Within rMGGAC, Y2BiSbO6 (R3) (remark: doubtful) is found to have a hole eff. mass (directional harmonic avg.) of 3.178 m₀.
Na2AlGaP2H2 (Cm, no. 8) was studied in DFT (PBEsol), where its hole eff. mass (directional harmonic avg.) equals 0.660 m₀ and its NaAlPH–NaGaPH mixing energy (P63mc endmembers as reference) equals 1.733 meV/atom.
Within TASK, Mg2Ta2O7 (P-1, no. 2) (remark: doubtful) is found to have a hole eff. mass (directional harmonic avg.) of 2.673 m₀.
Within r2SCAN meta-GGA, TiPtO4 (I4_1md, no. 109) is found to have a hole eff. mass (directional harmonic avg.) of 1.444 m₀.
Within r2SCAN meta-GGA, Ba4Te3Se (Im-3m, no. 229) is found to have a hole eff. mass (directional harmonic avg.) of 0.311 m₀.
Within DFT (PBEsol), In6Al3GaP10 (Pm) is found to have a hole eff. mass (directional harmonic avg.) of 0.213 m₀ and an In3Al2P5–In3Ga2P5 mixing energy (R3m endmembers as reference) of 0.312 meV/atom.
Within r2SCAN meta-GGA, Ba4PBiO (I4mm, no. 107) is found to have a hole eff. mass (directional harmonic avg.) of 0.321 m₀.
InGaS2 (P6_3mc, no. 186) was studied in vdW-DF-cx, where its hole eff. mass (directional harmonic avg.) equals 0.341 m₀.
Within r2SCAN meta-GGA, Sr2TaNO3 (Cmcm, no. 63) (remark: doubtful) is found to have a hole eff. mass (directional harmonic avg.) of 0.470 m₀.
MgHg3SeTe3 (Pmm2) was studied in HSE06 hybrid DFT, where its hole eff. mass (directional harmonic avg.) equals 0.376 m₀.
Within rVV10, Al3As2Sb (Pmn21) is found to have a hole eff. mass (directional harmonic avg.) of 0.305 m₀.
TeSe2 (C2, no. 5) was studied in r²SCAN+D3(BJ)+SOC, where its hole eff. mass (directional harmonic avg.) equals 0.316 m₀.
Within r2SCAN meta-GGA, Ca3Y3As2PS3 (Cm, no. 8) is found to have a hole eff. mass (directional harmonic avg.) of 0.432 m₀, an isotropic shear modulus μ (Hill approximation) of 47.78 GPa, a VRH Young's modulus of 116.0 GPa, a CaYAsS–CaYPS mixing energy (R3m endmembers as reference) of 1.006 meV/atom, a Poisson's ratio νH in the Hill approximation of 0.214 and a longitudinal sound speed in the polycrystalline material of 5.849 km/s.
A sheet of Re2SeTe3 (P-1, no. 2) (2-layer-thick film) was studied in rVV10, where its hole eff. mass (directional harmonic avg.) equals 1.157 m₀.
Within r2SCAN meta-GGA, BaCaAg2TeSF2 (Imm2, no. 44) is found to have a hole eff. mass (directional harmonic avg.) of 0.688 m₀.
Within r2SCAN meta-GGA, Cu4Al2InGaO8 (C2/m, no. 12) is found to have a hole eff. mass (directional harmonic avg.) of 1.081 m₀ and a Cu2AlGaO4–Cu2AlInO4 mixing energy (P2/m endmembers as reference) of 15.43 meV/atom.
Y4CuAg3Se8 (P3m1, no. 156) was studied in r2SCAN meta-GGA, where its hole eff. mass (directional harmonic avg.) equals 0.615 m₀ and its YCuSe2–YAgSe2 mixing energy (P3m1 endmembers as reference) equals 7.397 meV/atom.
Cd4ZnS5 (R3m, no. 160) was studied in r²SCAN+D4+SOC, where its hole eff. mass (directional harmonic avg.) equals 0.444 m₀.
Within HSE06+D3, a sheet of PH4Br (P4/nmm) (1 layer) (remark: doubtful: two programs disagree under rVV10) is found to have a hole eff. mass (directional harmonic avg.) of 1.579 m₀.
Within DFT-LDA, Ge4SSe3 (Cmc21) is found to have a hole eff. mass (directional harmonic avg.) of 0.436 m₀.
Sr3PbO4 (Pm-3m, no. 221) was studied in MVS, where its hole eff. mass (directional harmonic avg.) equals 0.171 m₀.
Within r²SCAN+D3(BJ), a sheet of Hf2SnS4Se2 (Cm, no. 8) (2-layer-thick film) is found to have a hole eff. mass (directional harmonic avg.) of 0.392 m₀.
A sheet of MgSn2O3 (Pmmn, no. 59) (1L) was studied in rVV10 (remark: doubtful), where its hole eff. mass (directional harmonic avg.) equals 5.411 m₀.
KLuO2 (P63/mmc) was studied in DFT (PBEsol), where its hole eff. mass (directional harmonic avg.) equals 1.210 m₀, its isotropic shear modulus μ (Hill approximation) equals 56.56 GPa, its VRH Young's modulus equals 141.0 GPa, its C11 equals 212.8 GPa and its C12 equals 56.86 GPa.
Within r²SCAN+D3(BJ), Sb2S2Te (R3m, no. 160) is found to have a hole eff. mass (directional harmonic avg.) of 0.307 m₀.
MgZn4Cd3S2Se2Te4 (P1, no. 1) was studied in r2SCAN meta-GGA, where its hole eff. mass (directional harmonic avg.) equals 0.406 m₀ and its Zn2Cd2SSeTe2–Mg2Zn2SSeTe2 mixing energy (P-4 endmembers as reference) equals -0.045 meV/atom.
Within HSE06 hybrid DFT, BeZnSnGeP4 (I-4, no. 82) is found to have a hole eff. mass (directional harmonic avg.) of 0.238 m₀ and a Be2SnGeP4–Zn2SnGeP4 mixing energy (I-4 endmembers as reference) of 20.71 meV/atom.
Mn3Al3SiGe2 (Fmm2, no. 42) was studied in r2SCAN meta-GGA (remark: doubtful), where its hole eff. mass (directional harmonic avg.) equals 1.027 m₀.
Within TM, K4Pd2H6BrCl (Imm2, no. 44) (remark: doubtful) is found to have a hole eff. mass (directional harmonic avg.) of 1.065 m₀.
WMo2Se4Te2 (Cm, no. 8) was studied in rev-vdW-DF2, where its hole eff. mass (directional harmonic avg.) equals 1.093 m₀.
HfTiSnSe3S3 (Cm, no. 8) was studied in r²SCAN+D3(BJ), where its hole eff. mass (directional harmonic avg.) equals 0.410 m₀ and its HfTiSnS6–HfTiSnSe6 mixing energy (Cm endmembers as reference) equals 14.96 meV/atom.
LaTlSeTe (R3m, no. 160) was studied in MVS, where its hole eff. mass (directional harmonic avg.) equals 0.326 m₀.